Computed values

## amorphous Ga-Zn oxide (Ga:Zn = 2:1), O atom (bonded to 2 Ga and 1 Zn; 3.56 Å from the defect) at an O vacancy holding two H (charge 0; as two H on metals; the missing O was bonded to 2 Ga and 2 Zn; nearest metals Zn at 1.7 Å, Ga at 2.0 Å, Ga at 2.2 Å, Zn at 2.4 Å and Zn at 3.5 Å)
r²SCAN results
remark: not checked against measurements; a learned potential made the glass; with the core hole its sign may differ
initial-state O 1s binding-energy shift (relative to its element's mean in the defect-free film): 0.17 eV
initial-state O 1s binding-energy shift (relative to the same atom without the defect): 0.15 eV

## 4H-silicon carbide, Mg(Si)–C(Si), 4H polytype, charge -2, C1 symmetry, local vibrational mode: the highest of 4, mostly of atoms other than the defect's C, in a phonon gap
PBEsol at r2SCAN's lattice results
remark: its lab check passed, but had no case like this
harmonic wavenumber: 713 cm-1

## clean Rh(111), C atom (bonded to 3 C, and to Rh of the surface) of intact adsorbed Ru(EtCp)2, adsorbed at a surface density of 1.01 × 10¹⁴ per cm²
r2SCAN ΔSCF on r2SCAN+rVV10 geometries results
remark: not checked against measurements; partly dissociated, with a bond stretched by over 18%
core-level C 1s binding-energy shift (relative to C bonded to 3 C and Ru in gaseous Ru(EtCp)2, after adding the adsorbate-free surface's work function): -0.49 eV
initial-state part of the C 1s shift (relative to C bonded to 3 C and Ru in gaseous Ru(EtCp)2, after adding the adsorbate-free surface's work function): 1.88 eV
final-state (screening) part of the C 1s shift (relative to C bonded to 3 C and Ru in gaseous Ru(EtCp)2, after adding the adsorbate-free surface's work function): -2.37 eV

## CH₃CH₂OH* dissociation to CH₃CH₂O* + H* on PF₃/Ru(0001) with 2.9 PF₃ species/nm², supercell area of 1.02 nm²
rev-vdW-DF2 results
remark: not checked against measurements
reaction energy (each species adsorbed separately): -0.61 eV

## fragmentation of adsorbed SiClCH₃ into CH₃ and SiCl adspecies on Si-terminated Mo₅Si₃(110)
harmonic transition-state theory on r2SCAN+rVV10//rev-vdW-DF2 results
remark: the same calculation in rev-vdW-DF2 missed its lab check on barriers
log10 of the forward rate constant in s⁻¹ (200 °C): -4.4
log10 of the forward rate constant in s⁻¹ (300 °C): -1.4
log10 of the forward rate constant in s⁻¹ (400 °C): 0.7
log10 of the backward rate constant in s⁻¹ (300 °C, per site at unit coverages): 1.4

## clean Ta(110), Si atom (in ClH2Si; bonded to 2 H and Cl, and to 3 Ta of the surface) of the adsorbed product of the step SiH2Cl2 → SiH2Cl* + Cl*, adsorbed at a surface density of 0.81 × 10¹⁴ per cm²
r2SCAN+rVV10 results
remark: the product may have lower forms
shortest bond length Si-H: 1.65 Å
longest bond length Si-H: 1.68 Å
bond length Si-Cl: 2.05 Å
shortest bond length Si-Ta (to the surface): 2.56 Å
longest bond length Si-Ta (to the surface): 2.67 Å
height above the adsorbate-free surface's top heavy atom: 1.9 Å

## interstitial Cl in amorphous InGaZnO4 (cooled at 270 K/ps), mean over sites
HSE06 (relaxed in HSE06) + transition-state theory with r2SCAN prefactors results
remark: a learned potential made the glass; not checked against measurements; a lower hop is often missed; one hop doesn't show how mobile it is
log10 of the lowest-barrier hop's rate per second (charge -1, Cl moves to another place, at 100 °C): -0.5
log10 of the lowest-barrier hop's rate per second (charge -1, Cl moves to another place, at 250 °C): 3.3
log10 of the lowest-barrier hop's rate per second (charge -1, Cl moves to another place, at 400 °C): 5.3

## reaction CoCp(CO)2* → Co(CO)2* + (Cp)* on Si-terminated CoSi2(111) precovered with 8.1 Cl per nm², supercell area of 1.49 nm²
rev-vdW-DF2 results
remark: this method missed its lab check on clean surfaces' barriers; the surface itself rearranges; a lower path may have been missed; only an estimate, as no saddle converged; DFT didn't follow the whole path
activation barrier from the adsorbed reactant: 2.22 eV
energy of the transition state relative to the gas-phase reactant: 1.75 eV

## MgZn7Se8 (F-43m), K on Mg's site, an ordered alloy
HSE results
remark: a charge may not be stable; not checked against measurements
emission width at 300 K (electron capture at charge 0): 0.29 eV

## gaseous Hf(NMe2)3(O2CH)⁻, doublet, anion of: tris(dimethylamido)(formato)hafnium
ωB97X-D3(BJ) results
remark: the ion is at best metastable
zero-point energy: 7.210 eV

## a-In–Ga–Zn–O with cation ratio In:Ga:Zn = 3:2:1, O atom (bonded to 3 In at 2.09 to 2.14 Å), defect-free, melt-quenched sample 4
HSE06 on r2SCAN geometries results
remark: such values missed their lab check; a learned potential made the glass
quadrupole coupling C_Q of ¹⁷O: 5.05 MHz

## hydroxylated bixbyite Y2O3(111), with 3.1 bridging OH per nm², band of the antisymmetric deformation of CH3 bonded to Si (6 modes per cell) at the reacting site after the step O-H* + SiMe3(NMe2) → O-SiMe3* + HNMe2, 1.9 nm² cell
r2SCAN+rVV10 results
remark: not checked against measurements; the product may have lower forms
infrared intensity (per cell, field normal to the surface): 7.7 km/mol

## the gas-phase protolysis Sc(MeCp)3 + HI → Sc(MeCp)2I + MeCpH, MeCpH: 1-methylcyclopentadiene
transition-state theory with Eckart tunneling on PW6B95-D3(BJ)//ωB97X-D3(BJ) results
remark: the same calculation in ωB97M-V missed its lab check on rates
log10 of the rate constant in cm³ molecule⁻¹ s⁻¹ (100 °C, high-pressure limit): -14.9
log10 of the rate constant in cm³ molecule⁻¹ s⁻¹ (200 °C, high-pressure limit): -14.7
log10 of the rate constant in cm³ molecule⁻¹ s⁻¹ (300 °C, high-pressure limit): -14.5
log10 of the rate constant in cm³ molecule⁻¹ s⁻¹ (400 °C, high-pressure limit): -14.4

## 8-formula-unit perovskite BaZrO₃ cell containing 1 Al in place of Zr and 1 H on interstitial sites, most stable configuration found, fully relaxed, P1 symmetry, pseudocubic a ≤ b ≤ c, clamped single-domain values at 0 K
LDA results
remark: not checked against measurements; functionals disagree on whether it's polar; the cell is polar, so this may be a frozen ferroelectric's response
permittivity between fields of ±1 MV/cm (along c): 46.7
polarization induced by 1 MV/cm (along c, in the stiffer sense): 3.92 μC/cm²
energy density stored at 1 MV/cm (along c, in the stiffer sense): 1.94 J/cm³
polarization induced by 1 MV/cm (along c, in the softer sense): 4.17 μC/cm²
energy density stored at 1 MV/cm (along c, in the softer sense): 2.12 J/cm³

## bare (101̄0) face of beta-Si₃N₄, Hf atom (bonded to 4 N, and to N of the surface) of intact adsorbed Hf(NMe2)4, adsorbed at a surface density of 0.76 × 10¹⁴ per cm²
r2SCAN ΔSCF on r2SCAN+rVV10 geometries results
remark: its lab check passed, but had no case like this; its calibration, in a metal, may not carry over; at best metastable, as a reacted form is lower; a bond of the surface opens; less sure, as electrons probably drifted into a level that the hole pulls down; less sure for a transition metal in a compound
core-level Hf 4f7/2 binding energy (from the vacuum level of the adsorbate-free surface, calibrated to one measured line): 22.68 eV

## amorphous In-Ga-Zn oxide (In:Ga:Zn = 2:1:1), Ga atom (neighbours O at 1.80, 1.90 and 1.98 Å; nearest metal In at 2.99 Å; 1.69 Å from the defect) with the most spin in its sphere at an O vacancy with one H 3.4 Å away (charge 0; as H on metal; the missing O was bonded to 3 In and 1 Zn; the metals nearest to the vacant site are Ga at 1.7 Å, In at 1.8 Å, In at 2.3 Å, Zn at 2.9 Å and In at 3.6 Å)
r²SCAN results
remark: not checked against measurements; a learned potential made the glass; this method's Ga and In couplings were 30 to 70% too small in two measured radicals; the isotropic part lacks core polarization; this form is never the stable one in HSE06
isotropic ⁶⁹Ga hyperfine coupling: 2330 MHz
principal ⁶⁹Ga hyperfine value (smallest in size): 2262 MHz
principal ⁶⁹Ga hyperfine value (middle in size): 2265 MHz
principal ⁶⁹Ga hyperfine value (largest in size): 2462 MHz